Computed values

Q: What does HSE give for TlPbGeO3F (space group P-6m2) (at 10 gigapascals)?
A: The calculated band gap is 2.70 eV.